First-principles data

As1 In1 S4 Zn1 (Imma) | DFT-PBEsol (remark: without LO-TO splitting) | highest-frequency Γ mode without LO–TO splitting 351 cm-1
Ag1 Al2 Cu1 O4 (P$\bar{3}$m1), m/n superlattice, m = 2, n = 2 | DFT-PBEsol | m$_e$* 1.00 mₑ
Ba2 Mn1 O2 P2 Zn2 (I4/mmm), at the lattice parameters of Ba$_2$MnZn$_2$As$_2$O$_2$ | DFT-PBEsol | density of electronic states g(E) within roughly 0.2 eV on either side of the Fermi level 0.338 states/eV per atom | spin polarisation near the Fermi level -72.04 % | largest atomic spin magnetic moment 3.818 Bohr magnetons
Ba1 Br2 Sr1 Te1 (P2/m) | rVV10 | formation enthalpy -2.16 eV per atom
chalcopyrite copper gallium telluride (I$\bar{4}$2d) | hybrid DFT (HSE06) | formation enthalpy -0.43 eV per atom [lab value: formation enthalpy = -168.2 kJ/mol]
Bi2 O6 Te1 (Ccce) | PBEsol+D3(BJ) (remark: doubtful: it includes the strain energy of another functional's geometry) | formation enthalpy -1.21 eV per atom
Al4 La1 Ti5 (P4/mmm), at the lattice parameters of LaSc$_5$Al$_4$ | DFT-PBEsol (remark: doubtful) | magnetization M 0.16 μB/atom
BaPt2As (I-42d), -3% uniaxial strain along [110] | PET-OMat-S (machine-learned potential) | volume 28.4 Å³ per atom
LaPdAuZn (R3m) | hybrid DFT (HSE06) | Θ$_D$ (elastic) 210.3 K
N4 Ru1 Ti1 W2 (Amm2) | hybrid DFT (HSE06) | density of electronic states g(E) within roughly 0.2 eV on either side of the Fermi level 0.215 states/eV per atom
Zr3TiO (Pm-3m) | hybrid DFT (HSE06) | volume 17.8 Å³ per atom
Mg6SiAl (P4/mmm) | DFT-PBEsol | G$_{VRH}$ 26.67 GPa | isotropic Young's modulus in the Voigt–Reuss–Hill (VRH) scheme 67.84 GPa | second-order elastic constant C$_{11}$ 79.44 GPa | second-order elastic constant C$_{12}$ 37.56 GPa | second-order elastic constant C$_{13}$ 29.59 GPa | second-order elastic constant C$_{33}$ 93.26 GPa
wurtzite GaN (P63mc), -2.4% uniaxial strain along [1-100] | Stillinger-Weber (force field) | energy relative to the unstrained structure 5.835 meV/atom | uniaxial stress σ (positive in tension) -6.708 GPa
Ca1 Cu2 Ti1 (P4/mmm) | DFT-PBEsol | lowest Γ-point phonon frequency excluding acoustic modes (imaginary reported as negative) 122.2 cm-1
Ba6 Co1 Ge3 Ni2 (Cm) | DFT (LDA) | magnetization M 0.00 μB/atom
Ag1 Br2 Cl4 Fr2 Sb1 (I4/mmm) | DFT-PBEsol | calculated direct band gap 2.132 eV
Al3 Hf2 Mn1 Ti1 (P6mm), uniaxial strain ∥ [11$\bar{2}$0]: +1% | DFT (r2SCAN) (remark: doubtful) | mean ε$_{trans}$ -0.200 %
S2 Se4 Sn1 Ti2 (C2) | optB88-vdW | formation enthalpy -0.98 eV per atom
Mg1 Ti1 Zn1 (P4/nmm) | DFT-PBEsol (remark: without LO-TO splitting) | highest-frequency Γ mode without LO–TO splitting 270 cm-1
TiPt2Se4Te2 (P-3m1), -2% uniaxial strain along [11-20] | rVV10 (remark: without LO-TO splitting) | highest-frequency Γ mode without LO–TO splitting 254 cm-1
LuIr (P63/mmc), -1.2% uniaxial strain along [0001] | N12 | density of electronic states g(E) within roughly 0.2 eV on either side of the Fermi level 1.010 states/eV per atom | Fermi velocity averaged over the Fermi surface 3.630 10⁵ m/s | energy relative to the unstrained structure 0.533 meV/atom | uniaxial stress σ (positive in tension) -1.154 GPa
Cs1 F6 Li1 Sn1 (P312) | DFT-PBEsol | static k value 5.5
Cu1 Sc1 Te2 (I$\bar{4}$2d) | DFT (r2SCAN) (remark: without LO-TO splitting) | highest-frequency Γ mode without LO–TO splitting 240 cm-1
Ti3ReNi2 (P4/mmm) | MS-B86bl | volume 14.0 Å³ per atom
Co1 Mn4 Pd1 V6 (I4/mmm) | DFT-PBEsol | enthalpy of mixing ΔH$_{mix}$ from the P4/mmm end members V$_3$Mn$_2$Co and V$_3$Mn$_2$Pd 45.31 meV/atom | ν$_H$ 0.335 | polycrystalline longitudinal sound velocity 6.688 km/s | isotropic aggregate V$_S$ 3.330 km/s | Θ$_D$ (elastic) 487.0 K
ordered Lu$_2$In$_{0.5}$Ga$_{0.5}$N$_3$ (P2/m) | DFT (r2SCAN) | formation enthalpy -1.35 eV per atom
lead hafnate (R3c) | DFT (r2SCAN) | length of lattice vector a 5.842 Å | unit cell dimension c 14.46 Å | density ρ 10.11 g/cm3 | average nearest-neighbor distance 2.124 Å
Au1 Sb1 Sn1 (P4/nmm) | r²SCAN+SOC | volume 24.8 Å³ per atom
Si1 Ti3 (Pm$\bar{3}$n) | DFT (r2SCAN) | formation enthalpy -0.46 eV per atom
In1 P1 S2 Se2 (P1) | DFT (r2SCAN) | Θ$_D$ (elastic) 199.3 K
α-magnesium sulfate, at 5 GPa | DFT (r2SCAN) | maximum distance from S to its first-shell neighbors 1.491 Å | volumetric change -5.688 %
Zn1 Zr3 (P6$_3$/mmc) | DFT (r2SCAN) (remark: doubtful) | room-temperature resistivity 126.1 μΩ-cm